We ran r2SCAN meta-GGA on Sr2Au3Sn6 (P-62m) and found that its width of the energy range where the principal components of Re ε differ in sign is 0.00 eV and its average interband ε₂ between 800 and 2500 nm is 41.

We ran r2SCAN meta-GGA on ScCuSi2 (Cmcm) and found that its width of the energy range where the principal components of Re ε differ in sign is 0.00 eV and its average interband ε₂ between 800 and 2500 nm is 45.

When Ba2AuZnGe2 (P-6m2) is calculated with r2SCAN meta-GGA, the width of the energy range where the principal components of Re ε differ in sign is 0.19 eV and the average interband ε₂ between 800 and 2500 nm is 16.

We ran r2SCAN meta-GGA on Ba3Ga2Sn7 (P2/m) and found that its width of the energy range where the principal components of Re ε differ in sign is 0.00 eV and its average interband ε₂ between 800 and 2500 nm is 40.

When Ca2MgPt4Ga3 (P-4m2) is calculated with r2SCAN meta-GGA, the width of the energy range where the principal components of Re ε differ in sign is 0.00 eV and the average interband ε₂ between 800 and 2500 nm is 45.

We ran r2SCAN meta-GGA on LaIn6Sn (Cmmm) and found that its width of the energy range where the principal components of Re ε differ in sign is 0.00 eV and its average interband ε₂ between 800 and 2500 nm is 69.

We ran r2SCAN+U on CuPtO2 (Pmmm) and found that its width of the energy range where the principal components of Re ε differ in sign is 1.11 eV and its average interband ε₂ between 800 and 2500 nm is 7.4.

We ran r2SCAN meta-GGA on Ca5Zn4Sn (P4/mmm) and found that its width of the energy range where the principal components of Re ε differ in sign is 0.00 eV and its average interband ε₂ between 800 and 2500 nm is 19.

We ran r2SCAN meta-GGA on Y3Mg3IrCuAl (P-6) and found that its width of the energy range where the principal components of Re ε differ in sign is 0.00 eV and its average interband ε₂ between 800 and 2500 nm is 41.

When Mg8Au2Ga (C2/m) is calculated with r2SCAN meta-GGA, the width of the energy range where the principal components of Re ε differ in sign is 0.00 eV and the average interband ε₂ between 800 and 2500 nm is 46.

We ran r2SCAN meta-GGA on ScCuGa5 (P4/mmm) and found that its width of the energy range where the principal components of Re ε differ in sign is 0.00 eV and its average interband ε₂ between 800 and 2500 nm is 45.

When Y3SiTe2 (C2/c) is calculated with r2SCAN+rVV10, the width of the energy range where the principal components of Re ε differ in sign is 0.00 eV and the average interband ε₂ between 800 and 2500 nm is 3.9.

We ran r2SCAN meta-GGA on Rh3GeBi2 (Cmc21) and found that its width of the energy range where the principal components of Re ε differ in sign is 0.00 eV and its average interband ε₂ between 800 and 2500 nm is 42.

When BaSn2Bi (Cmcm) is calculated with r2SCAN+rVV10, the width of the energy range where the principal components of Re ε differ in sign is 0.00 eV and the average interband ε₂ between 800 and 2500 nm is 44.

When Nb5Al3B (P63/mcm) is calculated with r2SCAN meta-GGA, the width of the energy range where the principal components of Re ε differ in sign is 0.00 eV and the average interband ε₂ between 800 and 2500 nm is 39.

When V6WMo2 (Fmmm) is calculated with r2SCAN meta-GGA, the width of the energy range where the principal components of Re ε differ in sign is 0.00 eV and the average interband ε₂ between 800 and 2500 nm is 31.

When Mg4Ag3Al (P4/mmm) is calculated with r2SCAN meta-GGA, the width of the energy range where the principal components of Re ε differ in sign is 0.00 eV and the average interband ε₂ between 800 and 2500 nm is 37.

When Sr2YAu4Ga3 (P-4m2) is calculated with r2SCAN meta-GGA, the width of the energy range where the principal components of Re ε differ in sign is 0.00 eV and the average interband ε₂ between 800 and 2500 nm is 38.

We ran r2SCAN meta-GGA on LaPtAu (Pmma) and found that its width of the energy range where the principal components of Re ε differ in sign is 0.00 eV and its average interband ε₂ between 800 and 2500 nm is 32.

When Hf6Rh5Pd (Immm) is calculated with r2SCAN meta-GGA, the width of the energy range where the principal components of Re ε differ in sign is 0.00 eV and the average interband ε₂ between 800 and 2500 nm is 40.

When LaIr5 (P6/mmm) is calculated with r2SCAN meta-GGA, the width of the energy range where the principal components of Re ε differ in sign is 0.00 eV and the average interband ε₂ between 800 and 2500 nm is 66.

We ran r2SCAN meta-GGA on Y3Sc2Rh3 (Cmcm) and found that its width of the energy range where the principal components of Re ε differ in sign is 0.00 eV and its average interband ε₂ between 800 and 2500 nm is 39.

We ran r2SCAN meta-GGA on LaAu2Sn (P63/mmc) and found that its width of the energy range where the principal components of Re ε differ in sign is 0.00 eV and its average interband ε₂ between 800 and 2500 nm is 34.

When Nd2Rh2In (P4/mbm) is calculated with r2SCAN meta-GGA, the width of the energy range where the principal components of Re ε differ in sign is 0.00 eV and the average interband ε₂ between 800 and 2500 nm is 50.

We ran r2SCAN meta-GGA on Pt2ZnGa (P4/mmm) and found that its width of the energy range where the principal components of Re ε differ in sign is 0.00 eV and its average interband ε₂ between 800 and 2500 nm is 11.

When Sc2Mg2IrIn6 (P4/mmm) is calculated with r2SCAN meta-GGA, the width of the energy range where the principal components of Re ε differ in sign is 0.00 eV and the average interband ε₂ between 800 and 2500 nm is 39.

When RuB (P-6m2) is calculated with r2SCAN meta-GGA, the width of the energy range where the principal components of Re ε differ in sign is 0.27 eV and the average interband ε₂ between 800 and 2500 nm is 7.3.

When Ca5ScAg6 (Cmmm) is calculated with r2SCAN meta-GGA, the width of the energy range where the principal components of Re ε differ in sign is 0.00 eV and the average interband ε₂ between 800 and 2500 nm is 17.

When CoSn4 (Fdd2) is calculated with r2SCAN meta-GGA, the width of the energy range where the principal components of Re ε differ in sign is 0.00 eV and the average interband ε₂ between 800 and 2500 nm is 48.

We ran r2SCAN meta-GGA on ZnIn (P21/m) and found that its width of the energy range where the principal components of Re ε differ in sign is 0.00 eV and its average interband ε₂ between 800 and 2500 nm is 42.

We ran r2SCAN meta-GGA on RhPdSn2 (Pmc21) and found that its width of the energy range where the principal components of Re ε differ in sign is 0.00 eV and its average interband ε₂ between 800 and 2500 nm is 30.

We ran r2SCAN meta-GGA on Zr5W (Cm) and found that its width of the energy range where the principal components of Re ε differ in sign is 0.00 eV and its average interband ε₂ between 800 and 2500 nm is 51.